{"formula": "lanthanum yttrium boride LaY₃B₂₄", "sg": "Pmmm, no. 47", "xc": "r2SCAN", "average net Bader charge per La atom [e]": 1.75, "average net Bader charge per Y atom [e]": 1.93, "average net Bader charge per B atom [e]": -0.31}
{"formula": "calcium silver fluoride Ca₂Ag₂F₇", "sg": "C2/m, no. 12", "xc": "r2SCAN", "average net Bader charge per Ag atom [e]": 1.03, "average net Bader charge per Ca atom [e]": 1.68, "average net Bader charge per F atom [e]": -0.77}
{"formula": "Mg₂ZrZn₆ intermetallic", "sg": "P6/mmm, no. 191", "xc": "r2SCAN", "average net Bader charge per Mg atom [e]": 1.56, "average net Bader charge per Zr atom [e]": 1.22, "average net Bader charge per Zn atom [e]": -0.72}
{"formula": "Tutton salt (NH₄)₂Ni(SO₄)₂·6H₂O", "xc": "r²SCAN+U+rVV10", "average net Bader charge per N atom [e]": -1.19, "average net Bader charge per H atom [e]": 0.59, "average net Bader charge per Ni atom [e]": 1.41, "average net Bader charge per S atom [e]": 4.07, "average net Bader charge per O atom [e]": -1.35}
{"formula": "Y₆MnAl₂ intermetallic", "sg": "P6̄2m, no. 189", "xc": "r2SCAN", "average net Bader charge per Y atom [e]": 1.19, "average net Bader charge per Mn atom [e]": -2.66, "average net Bader charge per Al atom [e]": -2.22}
{"formula": "Sr₄Pt₂Ag intermetallic", "sg": "Cm, no. 8", "xc": "r2SCAN", "average net Bader charge per Sr atom [e]": 1.23, "average net Bader charge per Pt atom [e]": -1.82, "average net Bader charge per Ag atom [e]": -1.29}
{"formula": "SrBi(BF4)F6", "sg": "P21/c", "xc": "r2SCAN", "average net Bader charge per Sr atom [e]": 1.79, "average net Bader charge per Bi atom [e]": 3.04, "average net Bader charge per B atom [e]": 2.53, "average net Bader charge per F atom [e]": -0.74}
{"formula": "Cs2NaTl3I6", "sg": "C2/m", "xc": "r²SCAN+rVV10", "average net Bader charge per Cs atom [e]": 0.80, "average net Bader charge per Na atom [e]": 0.88, "average net Bader charge per Tl atom [e]": 0.60, "average net Bader charge per I atom [e]": -0.71}
{"formula": "Mn5Si3-type Y₅Si₃", "xc": "r2SCAN", "average net Bader charge per Y atom [e]": 1.45, "average net Bader charge per Si atom [e]": -2.29}
{"formula": "potassium chromium uranium oxide KCrUO₆", "sg": "P2₁/c, no. 14", "xc": "r²SCAN+U", "average net Bader charge per K atom [e]": 0.91, "average net Bader charge per Cr atom [e]": 2.12, "average net Bader charge per U atom [e]": 3.08, "average net Bader charge per O atom [e]": -1.02}
{"formula": "SrPd9Ga3", "sg": "C2/m", "xc": "r2SCAN", "average net Bader charge per Sr atom [e]": 1.40, "average net Bader charge per Pd atom [e]": -0.33, "average net Bader charge per Ga atom [e]": 0.53}
{"formula": "Hf6BBi2", "sg": "P-62m", "xc": "r2SCAN", "average net Bader charge per Hf atom [e]": 0.87, "average net Bader charge per B atom [e]": -1.95, "average net Bader charge per Bi atom [e]": -1.63}